Simulation summary

C14H12CdO7 [Ima2] by r²SCAN + SOC → hole-band spin splitting 0.00 meV, spin-orbit-induced spin splitting in the conduction band 0.00 meV
Ba2Lu2O5 [Ima2] by r²SCAN + SOC → hole-band spin splitting 2 meV, VB spin-splitting coefficient α 0.08 eV Å, spin-orbit-induced spin splitting in the conduction band 0.00 meV
C9H14F6N3P [P-1] by r²SCAN + SOC → hole-band spin splitting 0.00 meV, VB spin-splitting coefficient α 0.00 eV Å, spin-orbit-induced spin splitting in the conduction band 0.00 meV, linear spin-splitting coefficient of the conduction band 0.00 eV Å
SrTc2O8 [R-3] by r²SCAN + SOC → hole-band spin splitting 0.00 meV, VB spin-splitting coefficient α 0.00 eV Å, spin-orbit-induced spin splitting in the conduction band 0.00 meV, linear spin-splitting coefficient of the conduction band 0.00 eV Å
Ba5SiSb2 [Pnma] by r²SCAN + SOC → hole-band spin splitting 0.00 meV, VB spin-splitting coefficient α 0.00 eV Å, spin-orbit-induced spin splitting in the conduction band 0.00 meV, linear spin-splitting coefficient of the conduction band 0.00 eV Å
LaAlGe2O7 [P2_1/c] by r²SCAN + SOC → hole-band spin splitting 0.00 meV, VB spin-splitting coefficient α 0.00 eV Å, spin-orbit-induced spin splitting in the conduction band 0.00 meV, linear spin-splitting coefficient of the conduction band 0.00 eV Å
Ca3SnBr8 [R-3m] by r²SCAN + SOC → hole-band spin splitting 0.00 meV, VB spin-splitting coefficient α 0.00 eV Å, spin-orbit-induced spin splitting in the conduction band 0.00 meV, linear spin-splitting coefficient of the conduction band 0.00 eV Å
Tl2NbOCl5 [I4mm] by r²SCAN + SOC → hole-band spin splitting 0.00 meV, spin-orbit-induced spin splitting in the conduction band 0.00 meV
KAgMgBr4 [P2_1/m] by r²SCAN + SOC → hole-band spin splitting 0.00 meV, VB spin-splitting coefficient α 0.00 eV Å, spin-orbit-induced spin splitting in the conduction band 0.00 meV, linear spin-splitting coefficient of the conduction band 0.00 eV Å
Ac3Ga2RhO9 [P-3m1] by r²SCAN + SOC → hole-band spin splitting 0.00 meV, VB spin-splitting coefficient α 0.00 eV Å, spin-orbit-induced spin splitting in the conduction band 0.00 meV, linear spin-splitting coefficient of the conduction band 0.00 eV Å
C4H18Ca2Cl4O8 [P2_1/c] by r²SCAN + SOC → hole-band spin splitting 0.00 meV, VB spin-splitting coefficient α 0.00 eV Å, spin-orbit-induced spin splitting in the conduction band 0.00 meV, linear spin-splitting coefficient of the conduction band 0.00 eV Å
C11H21NO4 [P2_1] by r²SCAN + SOC → hole-band spin splitting 1 meV, spin-orbit-induced spin splitting in the conduction band 0.00 meV
Rb4InSbBr12 [P4/mmm] by r²SCAN + SOC → hole-band spin splitting 0.00 meV, VB spin-splitting coefficient α 0.00 eV Å, spin-orbit-induced spin splitting in the conduction band 0.00 meV, linear spin-splitting coefficient of the conduction band 0.00 eV Å
Nb3Sb3O13 [Cm] by r²SCAN + SOC → hole-band spin splitting 0.00 meV, VB spin-splitting coefficient α 0.10 eV Å, spin-orbit-induced spin splitting in the conduction band 18 meV, linear spin-splitting coefficient of the conduction band 0.14 eV Å
Sr2AgCuS2F2 [P-4m2] by r²SCAN + SOC → hole-band spin splitting 0.00 meV, spin-orbit-induced spin splitting in the conduction band 0.00 meV
CdSb2O6 [P-31m] by r²SCAN + SOC → hole-band spin splitting 0.00 meV, VB spin-splitting coefficient α 0.00 eV Å, spin-orbit-induced spin splitting in the conduction band 0.00 meV, linear spin-splitting coefficient of the conduction band 0.00 eV Å
C2H7N4NaO2 [Pnma] by r²SCAN + SOC → hole-band spin splitting 0.00 meV, VB spin-splitting coefficient α 0.00 eV Å, spin-orbit-induced spin splitting in the conduction band 0.00 meV, linear spin-splitting coefficient of the conduction band 0.00 eV Å
RaSrSiS4 [P2_1/m] by r²SCAN + SOC → hole-band spin splitting 0.00 meV, VB spin-splitting coefficient α 0.00 eV Å, spin-orbit-induced spin splitting in the conduction band 0.00 meV, linear spin-splitting coefficient of the conduction band 0.00 eV Å
K2C5O9N8 [P-1] by r²SCAN + SOC → hole-band spin splitting 0.00 meV, VB spin-splitting coefficient α 0.00 eV Å, spin-orbit-induced spin splitting in the conduction band 0.00 meV, linear spin-splitting coefficient of the conduction band 0.00 eV Å
C13H14BN3O [P1] by r²SCAN + SOC → hole-band spin splitting 0.00 meV, spin-orbit-induced spin splitting in the conduction band 0.00 meV
NaRa2NpO6 [Fm-3m] by r²SCAN + SOC → hole-band spin splitting 0.00 meV, VB spin-splitting coefficient α 0.00 eV Å, spin-orbit-induced spin splitting in the conduction band 0.00 meV, linear spin-splitting coefficient of the conduction band 0.00 eV Å
C8H7NO2 [P2_1] by r²SCAN + SOC → hole-band spin splitting 0.00 meV, spin-orbit-induced spin splitting in the conduction band 0.00 meV
strontium nitride fluoride (Sr2NF) [Fd-3m] by r²SCAN + SOC → hole-band spin splitting 0.00 meV, VB spin-splitting coefficient α 0.00 eV Å, spin-orbit-induced spin splitting in the conduction band 0.00 meV, linear spin-splitting coefficient of the conduction band 0.00 eV Å
Mg(BF4)F [C2/c] by r²SCAN + SOC → hole-band spin splitting 0.00 meV, VB spin-splitting coefficient α 0.00 eV Å, spin-orbit-induced spin splitting in the conduction band 0.00 meV, linear spin-splitting coefficient of the conduction band 0.00 eV Å
sodium orthotitanate (Na4TiO4) [P-1] by r²SCAN + SOC → hole-band spin splitting 0.00 meV, VB spin-splitting coefficient α 0.00 eV Å, spin-orbit-induced spin splitting in the conduction band 0.00 meV, linear spin-splitting coefficient of the conduction band 0.00 eV Å
GaGeBr [Cmcm] by r²SCAN + SOC → hole-band spin splitting 0.00 meV, VB spin-splitting coefficient α 0.00 eV Å, spin-orbit-induced spin splitting in the conduction band 0.00 meV, linear spin-splitting coefficient of the conduction band 0.00 eV Å
FrAuS [Cmcm] by r²SCAN + SOC → hole-band spin splitting 0.00 meV, VB spin-splitting coefficient α 0.00 eV Å, spin-orbit-induced spin splitting in the conduction band 0.00 meV, linear spin-splitting coefficient of the conduction band 0.00 eV Å
Mg2GeTe4 [Pnma] by r²SCAN + SOC → hole-band spin splitting 0.00 meV, VB spin-splitting coefficient α 0.00 eV Å, spin-orbit-induced spin splitting in the conduction band 0.00 meV, linear spin-splitting coefficient of the conduction band 0.00 eV Å
C40H24N6O8Zn2 [P-1] by r²SCAN + SOC → hole-band spin splitting 0.00 meV, VB spin-splitting coefficient α 0.00 eV Å, spin-orbit-induced spin splitting in the conduction band 0.00 meV, linear spin-splitting coefficient of the conduction band 0.00 eV Å
C11H13N3O3 [P21] by r²SCAN + SOC → hole-band spin splitting 0.00 meV, spin-orbit-induced spin splitting in the conduction band 0.00 meV
YAgGe2S6 [C2/c] by r²SCAN + SOC → hole-band spin splitting 0.00 meV, VB spin-splitting coefficient α 0.00 eV Å, spin-orbit-induced spin splitting in the conduction band 0.00 meV, linear spin-splitting coefficient of the conduction band 0.00 eV Å
V3Ni5Sb5 [C2] by r²SCAN + SOC → hole-band spin splitting 0.00 meV, VB spin-splitting coefficient α 0.10 eV Å, spin-orbit-induced spin splitting in the conduction band 11 meV